According to HSE, Ti3C2 (R-3c) has a density of states N(E) averaged over approximately EF ± 0.2 eV of 0.436 states/eV per atom. According to evGW0@r2SCAN, Ba3Hf2O7 (I4/mmm) (biaxial ε∥ = +0.75%, (100) plane) has a theoretical direct gap Eg,dir of 5.185 eV. According to rVV10, Ti4Se7S (Cm) has an average volume per atom of 23 Å3/atom. According to r²SCAN, LaY2Al9 (R-3m) has a density of states N(E) averaged over approximately EF ± 0.4 eV of 0.466 states/eV per atom. At the GGA-PBEsol level, CsHg2InSe4 (I222) shows an average volume per atom of 33 Å3/atom. According to HSE, LaSc3S4 (Pm-3m) (under biaxial strain of +1.5% in the (001) plane, other dimensions fixed) has a density of states N(E) averaged over approximately EF ± 0.2 eV of 0.485 states/eV per atom, an E(ε) − E(0) of 7.015 meV per atom and an average in-plane stress (tensile positive) of 3.589 GPa. At the HISS+SOC level, Cu2HgSnSe3Te (Cm) (biaxial ε∥ = -0.5%, (010) plane) (remark: doubtful) shows a theoretical direct gap Eg,dir of 0.490 eV. At the HISS+SOC level, NiCuZnAl (P4mm) (on the lattice of PdCuZnAl) shows a density of states N(E) averaged over approximately EF ± 0.2 eV of 0.250 states/eV per atom and a ⟨vF⟩ of 11.39 10⁵ m/s. According to r²SCAN, Ga3AlPAs3 (R3m) (with the lattice vectors of In3AlPAs3) has a theoretical electronic band gap of 0.2 eV. At the HSE12 level, MgTaZn2 (Fm-3m) (remark: without LO-TO splitting) shows a top zone-centre optical mode of 266 cm⁻¹. According to SOGGA, PtCd2 (Fm-3m) has a formation energy per atom of -0.1 eV atom⁻¹. At the DFT-LDA level, SrBaBr2 (R-3m) shows a density of states N(E) averaged over approximately EF ± 0.2 eV of 0.834 states/eV per atom and a ⟨vF⟩ of 2.199 10⁵ m/s.